DFT results

Within HSE06 hybrid DFT, Zr₆O₃N [R3] (remark: doubtful: it includes the strain energy of another functional's geometry) is found to have a formation energy from the elements of -2.07 eV per atom.
The (110) surface of LaAgZn2 [Fm-3m] (7.2 Å film) was studied in HISS, where its vacuum work function equals 3.34 eV.
Within r2SCAN meta-GGA, neutral interstitial H (Hᵢ) in TiTaW₂ [P4mm] (simulation box of 32 atoms) is found to have a density of states within about 0.4 eV of the Fermi energy of 0.986 states/eV per atom.
Within HSE06 hybrid DFT, a slab cut parallel to the (100) plane of YMnFeGe₂ (thickness ≈ 8 Å, Re substituted for the outermost Mn) is found to have a density of states within about 0.2 eV of the Fermi energy of 0.307 states/eV per atom, a spin polarization ratio near the Fermi energy of 13.88 % and a max. atomic spin moment m_s of 3.466 μ_B.
Within HSE06 hybrid DFT, a neutral native Ga interstitial (Gaᵢ) in InGa₂As₃ [P4̄m2] (simulation box of 24 atoms) is found to have a theoretical width of the largest electronic gap close to E_F of 0.232 eV and a theoretical occupied-unoccupied gap of 0.000 eV.
A neutral C vacancy in Hf2Rh6C [Fm-3m] (36-atom cell, from the pure elements) was studied in HSE06 hybrid DFT (remark: doubtful: it includes the strain energy of another functional's geometry), where its formation energy equals 0.86 eV.
Within DFT (PBEsol), the (101̄0) surface of AcOH [R3̄m] (7.2 Å thick) is found to have an E_vac − E_VBM of 4.33 eV.
Within vdW-DF3-opt1, Mo₅S₆Se₄ [Cm] is found to have a theoretical minimum direct energy gap of 1.414 eV.
Within r2SCAN meta-GGA, a neutral native Co interstitial (Coᵢ) in HfCoAl₂ [P4/mmm] (simulation box of 32 atoms) is found to have a density of states within about 0.4 eV of the Fermi energy of 0.459 states/eV per atom, a spin polarization ratio near the Fermi energy of -11.98 % and a max. atomic spin moment m_s of 1.173 μ_B.
Within PET-OMat-S+D3(BJ) (machine-learned potential), Zn₃TlInSe₆ [R3] is found to have an isotropic shear modulus μ (Hill approximation) of 20.25 GPa, an E_VRH of 52.15 GPa, a c11 of 74.57 GPa, a c12 of 33.15 GPa, a c13 of 17.96 GPa and a c33 of 81.07 GPa.
The (112̄0) surface of Ca₂LaBiO₆ [R3̄] (12.0 Å thick) was studied in SOGGA, where its E_vac − E_CBM equals 3.68 eV.
WSiGe [P3₂12] was studied in MN15, where its theoretical band-gap energy equals 1.65 eV.
Within r2SCAN meta-GGA, Ga₅As₄Sb [I4̄] is found to have a m_h* (harmonic average over directions) of 0.103 m₀.
The (100) surface of TiIn2 [Cmmm] (8.5 Å film) was studied in DFT-LDA, where its vacuum work function equals 4.49 eV.
Within DFT-LDA, a 2D sheet of VSn₂S₄Se₂ [C2/m] (2L) is found to have a density of states within about 0.2 eV of the Fermi energy of 0.453 states/eV per atom, a spin polarization ratio near the Fermi energy of 73.03 % and a max. atomic spin moment m_s of 0.995 μ_B.
Within HSE06 hybrid DFT, the (110) surface of Sr₂Rh [Fm3̄m] (10.2 Å thick) is found to have a vacuum work function of 2.75 eV.
Ta substituting for Ga (site 2 of 2) in monoclinic Ga2S3 [Cc] (1 in 12) was studied in mBEEF (remark: doubtful: it includes the strain energy of another functional's geometry), where its substitution energy equals 1.53 eV.
Within HSE06 hybrid DFT, the (101) surface of Hf₄ZnGa [P4/mcc] (6.1 Å thick) is found to have a vacuum work function of 3.77 eV.
Within r2SCAN meta-GGA, Mn2FeCo5Ni12 [Pm] is found to have a density of states within about 0.4 eV of the Fermi energy of 0.777 states/eV per atom, a spin polarization ratio near the Fermi energy of -59.20 %, a max. atomic spin moment m_s of 3.618 μ_B and a MnFe₃Ni₆–MnCo₃Ni₆ mixing energy (P21/m endmembers as reference) of -3.885 meV atom⁻¹.
A neutral Na-on-In antisite defect (NaIn) in NaCd₂InS₄ [I4̄2m] (32-atom host supercell, chemical potentials taken from the elemental phases) was studied in DFT-LDA (remark: doubtful: it includes the strain energy of another functional's geometry), where its formation energy equals 2.72 eV.
Within DFT (PBEsol), a vanadium substitutional on Si in thortveitite (scandium pyrosilicate) [C2/m] (1 out of 8) is found to have a total spin magnetic moment of the cell of 1 μ_B and a max. atomic spin moment m_s of 0.739 μ_B.
VSnS4 [P2/c] was studied in rVV10, where its formation energy from the elements equals -0.66 eV per atom.
Within HSE06 hybrid DFT, the (100) surface of YCuS2 [Pnma] (19.9 Å film) is found to have a theoretical band-gap energy of 2.77 eV.
A Si substitutional on Ge (SiGe) in thortveitite-type indium digermanate (25% Si substitution) was studied in GW (G0W0 from PBEsol), where its theoretical width of the largest electronic gap close to E_F equals 4.011 eV and its theoretical occupied-unoccupied gap equals 4.011 eV. As measured, undoped In2Ge2O7 (C2/m) has a band gap of 4.43 eV.